DFT results

When ZrHf5N6 (space group C2/m, monoclinic) is calculated with WC, the calculated bandgap energy is 0.00 eV.